When TiRh2Al5 (space group Cm) (-1.6% uniaxial strain along [001]) is calculated with HSE, the DOS near EF (about ±0.2 eV) is 0.383 states/eV per atom.
When Mn5Pd4 (space group Immm) is calculated with MACE-MPA-0 (machine-learned potential) (remark: not the ground state), the bulk modulus B is 90 GPa.
When double perovskite RuLa2LiO6 (+2% strain along [100], no Poisson relaxation) is calculated with PET-OMat-S+D3(BJ) (machine-learned potential), the E_strained − E_unstrained is 2.867 meV per atom and the uniaxial stress (tension positive) is 3.688 GPa.
We ran GGA-PBEsol on zircon scandium orthovanadate (-3% (110) biaxial strain) and found that its E_strained − E_unstrained is 15.21 meV per atom and its mean in-plane stress σ∥ (positive = tensile) is -7.020 GPa.
When Co2PtTi (space group P21/m) is calculated with DFT-LDA, the DOS near EF (about ±0.2 eV) is 1.084 states/eV per atom, the spin polarisation near the Fermi level is -44.67 % and the maximum site-projected spin moment is 1.131 μB.
When sodium octafluorotantalate (space group C2/c) (+2% (100) biaxial strain) is calculated with GGA-PBEsol, the E_strained − E_unstrained is 1.643 meV per atom and the mean in-plane stress σ∥ (positive = tensile) is 1.335 GPa.
We ran GGA-PBEsol on PuFe2Si2 (space group I4/mmm) (remark: not the ground state) and found that its magnetic moment per atom is 0.00 Bohr magnetons per atom.
We ran PET-OMat-S (machine-learned potential) on Ga2Rh (space group Fm-3m) and found that its formation energy is -0.43 eV per atom.
We ran r²SCAN on cubic perovskite cesium lead tribromide and found that its me* is 0.23 m0.
When Ni4Cu4Ru (space group I4/mmm) is calculated with r²SCAN, the DOS near EF (about ±0.2 eV) is 0.794 states/eV per atom, the spin polarisation near the Fermi level is -57.89 % and the maximum site-projected spin moment is 1.616 μB.
We ran GGA-PBEsol on WMn2Al (space group P4/mmm) and found that its formation energy is -0.19 eV per atom.
We ran MACE-MPA-0 (machine-learned potential) on ZrAg2Se3 (space group Cmc21) and found that its softest optical mode frequency at q = 0 (negative if unstable) is 27.97 1/cm.
We ran r2SCAN+D3(BJ) on HfZr3S8 (space group C2/m) and found that its V/N is 22.6 Å³/atom.
When ZnNa2Br4 (space group Cmmm) (-1% (001) biaxial strain) is calculated with HSEsol, the theoretical VBM–CBM gap is 4.38 eV.
When YbKBr3 (space group Pm-3m) (-0.75% (111) biaxial strain) is calculated with r²SCAN (remark: 4f levels left out), the theoretical VBM–CBM gap is 4.65 eV.
We ran GGA-PBEsol on LaLuCu2O4 (space group P-3m1) (remark: doubtful) and found that its hole conductivity effective mass (directional harmonic mean) is 2.462 m0.
We ran PBE0@PBE on a two-dimensional crystal of Ga3In3Se4Te2 and found that its theoretical minimum vertical band gap is 2.642 eV.
When RhSrO6I (space group P312) is calculated with HSE, the c-axis lattice parameter is 5.397 Å and the mass density is 5.474 g/cc.
We ran rev-vdW-DF2 on Sn4Se3Te (space group Pm) and found that its hole conductivity effective mass (directional harmonic mean) is 0.288 m0.
When TaHf2S5Te (space group P3m1) is calculated with rVV10, the formation energy is -1.31 eV per atom.
We ran MACE-MPA-0 (machine-learned potential) on Mn5Au6 (space group Immm) (remark: not the ground state) and found that its G_VRH is 27.45 GPa, its Hill-averaged Young's modulus is 75.50 GPa, its Poisson's ratio νH in the Hill approximation is 0.375, its vL (polycrystal) is 3.299 km s⁻¹, its transverse wave speed cT in a polycrystalline solid is 1.474 km s⁻¹ and its θD from the mean sound velocity is 191.0 K.
When Nb3Si2 (space group P4/mbm) (-3% biaxial (110) strain at constant perpendicular cell length) is calculated with MN15-L, the DOS near EF (about ±0.2 eV) is 0.641 states/eV per atom.
We ran HSEsol on In4Al2Sr3 (space group C2/m) and found that its V/N is 28.2 Å³/atom.
We ran DFT-LDA on CaMg5As4 (space group P-3m1) (-1% biaxial strain in the (0001) plane) and found that its V/N is 21.0 Å³/atom.